Formula  Space group  System  Theory  Remark  Result
Cr₂Hf₂C₃ (chromium hafnium carbide)  C2/m  -  GGA-PBEsol  -  incompressibility 232 GPa
CaSn₂S₅ (calcium tin sulfide)  Pmmn  free-standing 2D crystal, 1-layer slab  r2SCAN+rVV10  -  hole effective mass (harmonic mean over directions) 0.672 m_e
Y4BSe2S  Cmmm  -  HSEsol  -  v_t (polycrystal) 3.348 km s⁻¹; Debye temperature derived from elastic moduli 395.4 K
intermetallic In₆GaSn₂  C2/m  -  GGA-PBEsol  doubtful  DOS within ~0.2 eV of E_F 0.412 states/eV per atom
intermetallic TaW₆  I4/mmm  (100)-oriented surface, film thickness 4.8 Å  HSE03  -  theoretical energy band gap 0.00 eV
intermetallic Au₂Ag₂SnBi  I4mm  (100)-oriented surface, film thickness 6.2 Å  SG4  doubtful  E_vac − E_F 4.12 eV
LaTlI (lanthanum thallium iodide)  P3̄m1  -  r2SCAN+D3(BJ)  -  ΔE_f -1.25 eV atom⁻¹
CaAs (calcium arsenide)  P6̄2m  (101̄0)-oriented surface, film thickness 11.3 Å  r²SCAN  -  E_vac − E_F 3.21 eV
Ag₈SbAs₂  C2/m  -  MVS  -  DOS within ~0.4 eV of E_F 0.211 states/eV per atom
MoZrS₂Te₂  P3m1  neutral S vacancy (V_{S}) (next to 3 Mo), 24-atom cell, μ_i = μ_i(pure element)  LDA  doubtful: it includes the strain energy of another functional's geometry  defect formation enthalpy ΔH_f 4.03 eV
intermetallic NbCuAl  I4mm  (110)-oriented surface, film thickness 16.2 Å  MS1  doubtful: it includes the strain energy of another functional's geometry  surface formation energy 1.96 J/m^2
In₃Hg₂Ag₃Te₆Se₂  P1  -  HSE  -  theoretical energy band gap 0.60 eV
intermetallic La₆SnBi  P4/mmm  neutral Bi-on-La antisite (Bi_{La}) (next to 2 Bi, 8 La and 2 Sn), simulation box of 32 atoms  r2SCAN-L  -  DOS within ~0.4 eV of E_F 1.205 states/eV per atom
La₂NBi  P4/nmm  (100)-oriented surface, film thickness 9.5 Å  HSE  -  theoretical minimum direct energy gap 0.879 eV
Au₄In₂SnSb (gold indium tin antimonide)  I4/mmm  substitutional Bi impurity at the Sn site (Bi_{Sn}), 1 in every 4 substituted  r²SCAN  doubtful  substitutional energy 0.28 eV
MgCdS₂ (magnesium cadmium sulfide)  Pna2₁  (010)-oriented surface, film thickness 12.2 Å  HSE12  doubtful: it includes the strain energy of another functional's geometry  surface formation energy 0.48 J/m^2